Computed values

Compound & Space group & System & Method & Remark & Result \\
\hline
a single Ru adatom on Co(0001) under 3% of biaxial compression & - & - & r²SCAN+rVV10 & this method missed its lab check on metal adatoms & energy change on adsorbing an isolated atom on the surface (negative if bound) -4.854 eV \\
dissociative (e,2e) reaction of gas-phase MgH(OH) leading to neutral Mg(OH) and the H⁺ ion & - & - & PBE0-D3(BJ)//ωB97X-D3(BJ) & not checked against measurements & thermochemical threshold at 0 K 16.42 eV \\
the third transition state in the aqueous cleavage of the Si-N bond of Si(NH2)3-N(SiH3)2 (a cluster model of silicon nitride) by H2PO4⁻ & - & 3 further explicit waters, etchant at 1 mol/L, associative path; at this point: Si-N breaks & B3LYP-D4/C-PCM & - & Si–N distance to the leaving group 2.491 Å; imaginary-mode frequency ν$_i$ (magnitude) 139 cm^-1 \\
amorphous SiO$_2$ with 4.1 Si-CH$_3$ groups/nm² & - & N atom (in a molecule with no bond to the surface; bonded to 2 C and Hf; one of 4 alike) of intact adsorbed Hf(NEtMe)4, coverage 0.69 × 10¹⁴ cm⁻² & HSE06 ΔSCF on r²SCAN+rVV10 geometries & its lab check passed, but had no case like this; one small patch, and a learned potential made the glass & N 1s XPS binding energy referred to the vacuum level of the surface before adsorption and calibrated to a single measured peak 402.13 eV \\
a free-standing (001) film of 7 cation layers cut from polar orthorhombic (Pca21) ZrO2 & - & polar axis c, bare, faces named by its polarization as cut & r²SCAN+rVV10 & not checked against measurements; the film left that phase as it relaxed, and what it became depends on the search & eff. coordination no., cation layer 7 from the positive-polarization side 4.9 \\
hydroxylated m-HfO$_2$(-111) with terminal and bridging OH coverages of 2.3 and 2.3 nm⁻² & - & C atom (in C5HF6O2; bonded to 3 F and C; one of 2 alike) of reacted hexafluoroacetylacetone (enol) (split into C5HF6O2 (on Hf) and H (on O)), coverage 0.76 × 10¹⁴ cm⁻² & r²SCAN on r²SCAN+rVV10 geometries & other products may be lower & Q$_{Bader}$ of C (ground state) 1.85 e; Bader charge of C with the core hole (hole charge included) 0.90 e; screening electrons gained by the adsorbate with the core hole (Bader count, which overstates charge transfer) 0.11; initial-state C 1s CLS range over like atoms (max − min) 0.21 eV \\
gas-phase dissociation SnMe2(CF3) → SnMe2 + CF3 & - & - & ωB97M-V//ωB97X-D3(BJ) & not checked against measurements & BDE(0 K) 1.78 eV \\
substitutional Sn atom in the topmost atomic layer of the stepped Rh(211) surface & - & - & RPBE on rescaled rev-vdW-DF2 geometries & the same calculation in rev-vdW-DF2 missed its lab check on pure metals & ΔE$_{sub}$ for host + α-Sn(s) → Sn-substituted host + Rh(s) -2.21 eV; energy change on moving the impurity to this site from an equivalent site 4.5 Å below the surface -1.86 eV \\
Os & P63/mmc & free-standing 0.43 nm thick (0001) film, 2 atomic layers & r2SCAN meta-GGA & this method missed its lab check on elements' work functions & work function Φ 5.09 eV \\
CH$_3$CH$_2$CH$_3$ adsorbed on the (110) facet of Mo$_3$Si with Si as the terminating layer & - & - & detailed balance with unit sticking on r²SCAN+rVV10//rev-vdW-DF2 & the same calculation in rev-vdW-DF2 missed its lab check on binding energies & log10 of the desorption rate constant in s⁻¹ at 200 °C 11.4; log10 of the desorption rate constant in s⁻¹ at 300 °C 12.0; log10 of the desorption rate constant in s⁻¹ at 400 °C 12.4 \\
polar orthorhombic (Pca21) Hf0.5Zr0.5O2 with La on 12.5% of the cation sites and Nb on 12.5% of the cation sites & - & stress-free, one quasi-random Hf12Zr12La4Nb4O64 cell, uniform polarization reversal with oxygen crossing the cation planes, through Pbcm & r²SCAN+rVV10 & - & anion switching displacement relative to the cations (mean) 0.740 Å; effective charge per anion over the polarisation reversal path -2.01 e \\
tungsten (110) surface, bare before adsorption, with 10.6 × 10¹⁴ Cl atoms/cm² adsorbed & - & 0.85 nm² slab cell & RPBE//r²SCAN+rVV10 & r2SCAN+rVV10 missed its lab check on level shifts & Φ 4.80 eV; modification-induced work function change, ΔΦ 0.16 eV \\
rutile titanium dioxide & P4$_2$/mnm, No. 136 & Ag interstitial defect (Ag$_{i}$) & r2SCAN meta-GGA & - & shortest Ag–O bond length, q = +3 1.92 Å \\
pseudomorphic Al on bare TaC(100) & - & - & r²SCAN+rVV10 & - & equibiaxial mismatch strain ε$_{xx}$ = ε$_{yy}$ relative to the film's own fcc (100) (tensile > 0) 11.6 %; misfit strain ε$_m$, bcc (100) reference at equal volume per atom (tensile positive) -0.5 % \\
Ru(CO)$_2$ on the (0001) surface of ruthenium precovered with 3.9 nitrogen atoms per nm² & - & slab cell with a surface area of 1.02 nm² & RPBE//rev-vdW-DF2 & the same calculation in rev-vdW-DF2 missed its lab check on clean surfaces; the search may have missed a lower arrangement of the layer & E$_{form}$ using solid Ru and CH$_4$, H$_2$O and H$_2$ gases as references 3.83 eV; shift in adsorption energy vs. the clean surface (positive if weaker) 0.01 eV \\
Mo_3 cluster adsorbed on Cu(111) & - & lowest-lying isomer found, unreacted with the support & GGA-PBEsol & the same calculation in r2SCAN+rVV10 missed its lab check & cluster binding energy per atom vs. separated adatoms on the surface (positive = bound) 2.06 eV; reaction energy for cluster(N) → cluster(N−1) + isolated adatom, all adsorbed 2.75 eV; energy per atom above the bulk-metal reference 2.19 eV; cluster binding energy per atom with respect to atoms in vacuum (> 0 if bound) 4.93 eV \\
NH$_2$/NH$_3$-terminated AlN(0001), with NH$_2$ on 3/4 and NH$_3$ on 1/4 of the topmost Al atoms & - & reaction N-H* + HfCp2Me2 → N-Hf(C5H5)Me2* + CpH (HfCp2Me2 = bis(cyclopentadienyl)dimethylhafnium), in-plane cell area 1.00 nm² & r²SCAN+rVV10 & this method missed its lab check on barriers; crowded by its periodic images; the polar slab has an unscreened field & transition-state energy relative to the adsorbed state 2.57 eV; E$_{TS}$ relative to the separated reactants 1.89 eV \\
germanium & - & complex of substitutional Al and substitutional C (Al$_{Ge}$–C$_{Ge}$), at the measured lattice, charge -1, atom: Ge with 3 Ge at 2.44 to 2.47 Å and 1 Al at 2.50 Å, 2.5 Å from the defect & r²SCAN ΔSCF & such values missed their lab check; one k-point can split like atoms by about 0.3 eV & Ge 2p BE shift vs. pristine crystal -0.58 eV; initial-state contribution to the Ge 2p core-level shift relative to the perfect crystal -0.58 eV; screening contribution to the Ge 2p binding-energy shift with respect to the pristine crystal 0.00 eV \\
amorphous oxide of In and Ga in the atomic ratio 2:1 & - & O atom (bonded to 2 In and 2 Ga at 2.03 to 2.21 Å), non-defective cell, melt-quench realization 2 & r²SCAN with semicore states & such values missed their lab check; a learned potential made the glass; the sign means little, as η is near 1 & NQCC C_Q for ¹⁷O -2.94 MHz \\
MoONCl* → MoON* + Cl* on the Mo/N-terminated β-Mo$_2$N(001) surface & - & - & rev-vdW-DF2 & this method puts whole depositions too far uphill & ΔE of reaction with adsorbates at infinite separation 0.33 eV \\
isolated system of one neutral hafnium atom and one neutral platinum atom & - & ΔE = E$_{pair}$ − ΣE_atom, lowest electronic state identified & scalar-relativistic PBE0 & not checked against measurements; lacks spin-orbit coupling, which matters here & interaction energy ΔE$_{int}$ at 1.8 Å -0.216 eV; interaction energy ΔE$_{int}$ at 2 Å -4.093 eV \\
fivefold site of ScF$_3$(100) & - & ligand transfer F* + Hacac → acac* + HF, which hands acac to a top Sc atom (originally bonded to 5 F), 1.62 nm² slab cell & transition-state theory on ωB97M-V//r²SCAN+rVV10 & r2SCAN+rVV10 missed its lab check on barriers; a higher saddle may lie on the way; a lower path may exist; the products lie above the transition state & log10 k (k in s⁻¹) at 150 °C, starting from the adsorbed state 1.3; log10 k (k in s⁻¹) at 250 °C, starting from the adsorbed state 3.3; log10 k (k in s⁻¹) at 350 °C, starting from the adsorbed state 4.7 \\
rutile tin dioxide & - & Al-on-Sn substitution (Al$_{Sn}$), charge +1, spin 1, about C1 symmetry, nucleus: Sn with 6 O at 2.06 to 2.09 Å, 3.68 Å from the atom with the most spin & PBEsol on HSE06 geometries & not a gapped ground state in this method & net spin within the atom's Voronoi cell -0.002 electrons \\
the gas-phase dissociative electron attachment e⁻ + Sb(vinyl)2 → Sb(vinyl)⁻ + C2H3 & - & - & CCSD(T)//ωB97X-D3(BJ) & not checked against measurements & thermochemical threshold at 0 K 1.48 eV \\